At the PBEsol, harmonic level, tetragonal lanthanum tin selenide (La₂SnSe₄) [I4̄2d] (element: Sn) shows a Sn RMS thermal displacement per Cartesian direction at 298 K from PBEsol of 0.176 Å.